isolated neutral Pd–Xe diatomic system, lowest electronic state found, classical scattering by the repulsive part of the potential, by centre-of-mass energy
functional: scalar-relativistic MP2
remark: not checked against measurements; less sure, as one determinant describes the pair poorly
diffusion cross section at 300 eV: 3.55 Å²
diffusion cross section at 1000 eV: 2.03 Å²
diffusion cross section at 3000 eV: 1.10 Å²

isolated neutral Mg–Hg diatomic system, lowest electronic state found, classical scattering by the repulsive part of the potential, by centre-of-mass energy
functional: scalar-relativistic CCSD(T)
remark: not checked against measurements
diffusion cross section at 100 eV: 4.09 Å²
diffusion cross section at 300 eV: 2.46 Å²

isolated neutral Cl–Re diatomic system, lowest electronic state found, classical scattering by the repulsive part of the potential, by centre-of-mass energy
functional: scalar-relativistic r2SCAN
remark: not checked against measurements
diffusion cross section at 100 eV: 4.09 Å²
diffusion cross section at 300 eV: 2.57 Å²
diffusion cross section at 1000 eV: 1.38 Å²
diffusion cross section at 3000 eV: 0.712 Å²

isolated neutral Na–Cs diatomic system, lowest electronic state found, classical scattering by the repulsive part of the potential, by centre-of-mass energy
functional: scalar-relativistic Hartree-Fock
remark: not checked against measurements
diffusion cross section at 100 eV: 4.04 Å²
diffusion cross section at 300 eV: 2.29 Å²
diffusion cross section at 1000 eV: 1.15 Å²

isolated neutral He–Mo diatomic system, lowest electronic state found, classical scattering by the repulsive part of the potential, by centre-of-mass energy
functional: scalar-relativistic LDA
remark: not checked against measurements
diffusion cross section at 100 eV: 1.59 Å²
diffusion cross section at 300 eV: 0.807 Å²
diffusion cross section at 1000 eV: 0.324 Å²
diffusion cross section at 3000 eV: 0.112 Å²

isolated neutral Se–Te diatomic system, lowest electronic state found, classical scattering by the repulsive part of the potential, by centre-of-mass energy
functional: scalar-relativistic PBE0
remark: not checked against measurements
diffusion cross section at 100 eV: 5.03 Å²
diffusion cross section at 300 eV: 3.15 Å²
diffusion cross section at 1000 eV: 1.75 Å²
diffusion cross section at 3000 eV: 0.913 Å²

an isolated pair of neutral Ca and Os atoms, lowest electronic state found, classical scattering by the repulsive part of the potential, by centre-of-mass energy
functional: scalar-relativistic PBE0
remark: not checked against measurements
diffusion cross section at 100 eV: 4.07 Å²
diffusion cross section at 300 eV: 2.63 Å²
diffusion cross section at 1000 eV: 1.48 Å²
diffusion cross section at 3000 eV: 0.781 Å²

isolated neutral Ne–Cu diatomic system, lowest electronic state found, classical scattering by the repulsive part of the potential, by centre-of-mass energy
functional: scalar-relativistic ωB97M-V
remark: not checked against measurements
diffusion cross section at 100 eV: 2.58 Å²
diffusion cross section at 300 eV: 1.48 Å²
diffusion cross section at 1000 eV: 0.697 Å²
diffusion cross section at 3000 eV: 0.323 Å²

isolated neutral He–Al diatomic system, lowest electronic state found, classical scattering by the repulsive part of the potential, by centre-of-mass energy
functional: scalar-relativistic Hartree-Fock
remark: not checked against measurements
diffusion cross section at 100 eV: 1.12 Å²
diffusion cross section at 300 eV: 0.453 Å²
diffusion cross section at 1000 eV: 0.133 Å²
diffusion cross section at 3000 eV: 0.0380 Å²

an isolated pair of neutral B and Ir atoms, lowest electronic state found, classical scattering by the repulsive part of the potential, by centre-of-mass energy
functional: scalar-relativistic MP2
remark: not checked against measurements; far from CCSD(T), as second order isn't enough
diffusion cross section at 100 eV: 2.48 Å²
diffusion cross section at 300 eV: 1.49 Å²
diffusion cross section at 1000 eV: 0.727 Å²
diffusion cross section at 3000 eV: 0.334 Å²

isolated neutral La–W diatomic system, lowest electronic state found, classical scattering by the repulsive part of the potential, by centre-of-mass energy
functional: scalar-relativistic PBE0
remark: not checked against measurements
diffusion cross section at 100 eV: 5.49 Å²
diffusion cross section at 300 eV: 3.69 Å²
diffusion cross section at 1000 eV: 2.17 Å²
diffusion cross section at 3000 eV: 1.23 Å²

isolated neutral Mg–Br diatomic system, lowest electronic state found, classical scattering by the repulsive part of the potential, by centre-of-mass energy
functional: scalar-relativistic LDA
remark: not checked against measurements; the basis may hold a barely bound electron too tightly
diffusion cross section at 300 eV: 1.86 Å²
diffusion cross section at 1000 eV: 0.927 Å²
diffusion cross section at 3000 eV: 0.421 Å²

an isolated pair of neutral Rb and Re atoms, lowest electronic state found, classical scattering by the repulsive part of the potential, by centre-of-mass energy
functional: scalar-relativistic r2SCAN
remark: not checked against measurements
diffusion cross section at 100 eV: 5.05 Å²
diffusion cross section at 300 eV: 3.25 Å²
diffusion cross section at 1000 eV: 1.84 Å²
diffusion cross section at 3000 eV: 1.02 Å²

isolated neutral Fe–Ge diatomic system, lowest electronic state found, classical scattering by the repulsive part of the potential, by centre-of-mass energy
functional: scalar-relativistic LDA
remark: not checked against measurements
diffusion cross section at 100 eV: 3.52 Å²
diffusion cross section at 300 eV: 2.23 Å²
diffusion cross section at 1000 eV: 1.16 Å²
diffusion cross section at 3000 eV: 0.593 Å²

an isolated pair of neutral Ar and Kr atoms, lowest electronic state found, classical scattering by the repulsive part of the potential, by centre-of-mass energy
functional: scalar-relativistic r2SCAN
remark: this method missed its lab check on noble gases' repulsion below 80 eV
diffusion cross section at 100 eV: 4.44 Å²
diffusion cross section at 300 eV: 2.49 Å²
diffusion cross section at 1000 eV: 1.17 Å²
diffusion cross section at 3000 eV: 0.561 Å²

isolated neutral Te–Re diatomic system, lowest electronic state found, classical scattering by the repulsive part of the potential, by centre-of-mass energy
functional: scalar-relativistic MP2
remark: not checked against measurements
diffusion cross section at 100 eV: 5.70 Å²

an isolated pair of neutral Ru and W atoms, lowest electronic state found, classical scattering by the repulsive part of the potential, by centre-of-mass energy
functional: scalar-relativistic CCSD(T)
remark: not checked against measurements; less sure, as one determinant describes the pair poorly
diffusion cross section at 100 eV: 4.66 Å²

isolated neutral Sc–Sb diatomic system, lowest electronic state found, classical scattering by the repulsive part of the potential, by centre-of-mass energy
functional: scalar-relativistic r2SCAN
remark: not checked against measurements
diffusion cross section at 100 eV: 4.75 Å²
diffusion cross section at 300 eV: 2.83 Å²
diffusion cross section at 1000 eV: 1.44 Å²
diffusion cross section at 3000 eV: 0.729 Å²

isolated neutral He–Rh diatomic system, lowest electronic state found, classical scattering by the repulsive part of the potential, by centre-of-mass energy
functional: scalar-relativistic Hartree-Fock
remark: not checked against measurements
diffusion cross section at 100 eV: 1.53 Å²
diffusion cross section at 300 eV: 0.793 Å²
diffusion cross section at 1000 eV: 0.334 Å²
diffusion cross section at 3000 eV: 0.119 Å²

isolated neutral Y–I diatomic system, lowest electronic state found, classical scattering by the repulsive part of the potential, by centre-of-mass energy
functional: scalar-relativistic CCSD(T)
remark: not checked against measurements; less sure, as one determinant describes the pair poorly
diffusion cross section at 100 eV: 5.93 Å²
diffusion cross section at 300 eV: 3.58 Å²
diffusion cross section at 1000 eV: 1.91 Å²
diffusion cross section at 3000 eV: 1.01 Å²

isolated neutral Li–I diatomic system, lowest electronic state found, classical scattering by the repulsive part of the potential, by centre-of-mass energy
functional: scalar-relativistic CCSD(T)
remark: not checked against measurements
diffusion cross section at 100 eV: 2.34 Å²
diffusion cross section at 300 eV: 1.23 Å²
diffusion cross section at 1000 eV: 0.512 Å²
diffusion cross section at 3000 eV: 0.203 Å²

isolated neutral Na–Ta diatomic system, lowest electronic state found, classical scattering by the repulsive part of the potential, by centre-of-mass energy
functional: scalar-relativistic ωB97M-V
remark: not checked against measurements
diffusion cross section at 100 eV: 3.61 Å²
diffusion cross section at 300 eV: 2.08 Å²
diffusion cross section at 1000 eV: 1.08 Å²
diffusion cross section at 3000 eV: 0.541 Å²

isolated neutral Se–Y diatomic system, lowest electronic state found, classical scattering by the repulsive part of the potential, by centre-of-mass energy
functional: scalar-relativistic PBE0
remark: not checked against measurements
diffusion cross section at 100 eV: 4.71 Å²
diffusion cross section at 300 eV: 2.85 Å²
diffusion cross section at 1000 eV: 1.49 Å²
diffusion cross section at 3000 eV: 0.794 Å²

isolated neutral Ga–Ba diatomic system, lowest electronic state found, classical scattering by the repulsive part of the potential, by centre-of-mass energy
functional: scalar-relativistic MP2
remark: not checked against measurements
diffusion cross section at 100 eV: 4.95 Å²
diffusion cross section at 300 eV: 3.02 Å²
diffusion cross section at 1000 eV: 1.68 Å²
diffusion cross section at 3000 eV: 0.883 Å²

isolated neutral P–Br diatomic system, lowest electronic state found, classical scattering by the repulsive part of the potential, by centre-of-mass energy
functional: scalar-relativistic MP2
remark: not checked against measurements
diffusion cross section at 100 eV: 3.76 Å²
diffusion cross section at 300 eV: 2.15 Å²
diffusion cross section at 1000 eV: 1.05 Å²

isolated neutral Zn–Ta diatomic system, lowest electronic state found, classical scattering by the repulsive part of the potential, by centre-of-mass energy
functional: scalar-relativistic CCSD(T)
remark: not checked against measurements
diffusion cross section at 100 eV: 4.33 Å²
diffusion cross section at 300 eV: 2.77 Å²

isolated neutral V–Fe diatomic system, lowest electronic state found, classical scattering by the repulsive part of the potential, by centre-of-mass energy
functional: scalar-relativistic CCSD(T)
remark: not checked against measurements; less sure, as one determinant describes the pair poorly
diffusion cross section at 100 eV: 2.79 Å²
diffusion cross section at 300 eV: 1.77 Å²
diffusion cross section at 1000 eV: 0.990 Å²
diffusion cross section at 3000 eV: 0.510 Å²

isolated neutral Mn–Hf diatomic system, lowest electronic state found, classical scattering by the repulsive part of the potential, by centre-of-mass energy
functional: scalar-relativistic PBE0
remark: not checked against measurements
diffusion cross section at 100 eV: 3.78 Å²
diffusion cross section at 300 eV: 2.52 Å²
diffusion cross section at 1000 eV: 1.49 Å²
diffusion cross section at 3000 eV: 0.822 Å²

isolated neutral Ge–Zr diatomic system, lowest electronic state found, classical scattering by the repulsive part of the potential, by centre-of-mass energy
functional: scalar-relativistic LDA
remark: not checked against measurements
diffusion cross section at 100 eV: 4.33 Å²
diffusion cross section at 300 eV: 2.67 Å²
diffusion cross section at 1000 eV: 1.44 Å²
diffusion cross section at 3000 eV: 0.772 Å²

an isolated pair of neutral Pt and Au atoms, lowest electronic state found, classical scattering by the repulsive part of the potential, by centre-of-mass energy
functional: scalar-relativistic Hartree-Fock
remark: not checked against measurements
diffusion cross section at 100 eV: 5.88 Å²
diffusion cross section at 300 eV: 3.87 Å²
diffusion cross section at 1000 eV: 2.31 Å²
diffusion cross section at 3000 eV: 1.35 Å²

isolated neutral Cr–Cu diatomic system, lowest electronic state found, classical scattering by the repulsive part of the potential, by centre-of-mass energy
functional: scalar-relativistic CCSD(T)
remark: not checked against measurements; less sure, as one determinant describes the pair poorly
diffusion cross section at 100 eV: 3.26 Å²
diffusion cross section at 300 eV: 1.97 Å²
diffusion cross section at 1000 eV: 1.05 Å²
diffusion cross section at 3000 eV: 0.552 Å²

an isolated pair of neutral Sc and Re atoms, lowest electronic state found, classical scattering by the repulsive part of the potential, by centre-of-mass energy
functional: scalar-relativistic CCSD(T)
remark: not checked against measurements; less sure, as one determinant describes the pair poorly
diffusion cross section at 100 eV: 3.99 Å²
diffusion cross section at 300 eV: 2.60 Å²
diffusion cross section at 1000 eV: 1.48 Å²
diffusion cross section at 3000 eV: 0.788 Å²